Calculated properties

GaIrS (space group No. 31), substitutional chlorine impurity at the sulfur site (ClS), site fraction 1/8 by r²SCAN → lattice constant a 2.951 Å, lattice constant b 5.454 Å, lattice constant c 6.157 Å, mean distance from the doped site to its 4 nearest neighbours 2.539 Å, change in volume per atom 1.332 %
NbNiSi (space group No. 74), neutral nickel vacancy (VNi), 36-atom host supercell, chemical potentials taken from the elemental phases by HSE06 (remark: doubtful: it includes the strain energy of another functional's geometry) → formation energy 2.19 eV
Co₂Fe₃Mn₂, (110)-cut slab, approximately 11 Å thick, indexed in the unit cell of the ordered structure by PBEsol → density of states within about 0.2 eV of the Fermi level 1.363 states/eV per atom, spin polarisation near the Fermi level -2.27 %, largest spin moment on one atom 2.520 μB
Chevrel-phase Mo₃S₄, substitutional selenium impurity at the sulfur site (SeS) (3-fold site), site fraction 1/16 by r²SCAN → lattice constant a 9.275 Å, lattice constant c 10.93 Å, mean distance from the doped site to its 3 nearest neighbours 2.545 Å, change in volume per atom 0.267 %
(112̄0)-oriented CdInSSb surface (space group No. 160), 6.6 Å slab by PBEsol+D3(BJ) (remark: doubtful: it includes the strain energy of another functional's geometry) → surface energy 0.61 J/m2
In2PSb (space group P3m1), Ge substituting for P, 1 in 9 by AM05 → density of states within about 0.4 eV of the Fermi level 0.147 states/eV per atom
MoN (space group No. 156), substitutional rhenium impurity at the molybdenum site (ReMo), site fraction 1/18 by r²SCAN → substitution energy 2.01 eV
AuO₆Sc₃ (space group No. 2) by HSE06 → volume 11.4 Å³/atom
NiSn2 (space group Pnma), (010) surface, 8.0 Å film by PBEsol → density of states within about 0.2 eV of the Fermi level 0.605 states/eV per atom
Mo₅N₄Ti₂V (space group No. 25), neutral nitrogen self-interstitial (Nᵢ), 24-atom host supercell, chemical potentials taken from the elemental phases by r²SCAN → formation energy -2.94 eV
MgSc4Al5 (space group P4/mmm), (101) surface, 6.2 Å film by SOGGA → density of states within about 0.2 eV of the Fermi level 0.945 states/eV per atom
(001)-oriented Pt₂Rh₅ surface (space group No. 139), 13.4 Å slab by r²SCAN → calculated band gap 0.00 eV